Compound & Space group & Method & Remark & Shear modulus (Hill average) [GPa] & Young's modulus (Hill average) [GPa] & Elastic constant C11 [GPa] & Elastic constant C12 [GPa] & Elastic constant C13 [GPa] & Elastic constant C33 [GPa] \\
\hline
Mn2Pd3 & I4/mmm & MACE-MPA-0 (machine-learned potential) & not the ground state & 33.49 & 93.28 & 162.1 & 128.2 & 142.9 & 151.4 \\
Ge3Si2C & P3m1 & PET-OMAD-S (machine-learned potential) & - & 50.84 & 128.5 & 152.3 & 51.56 & 53.71 & 201.2 \\